According to r²SCAN, the Sr-Au-Al compound Sr₂Au₂Al [Fdd2, no. 43] has a L* of 84, an a* of 1, a CIELAB yellow-blue coordinate b* of 1 and a CIELAB chroma C* of 1. According to r²SCAN, La2Au4GeSi3 [P-4m2] has a L* of 78, an a* of -2, a CIELAB yellow-blue coordinate b* of 0.00 and a CIELAB chroma C* of 2.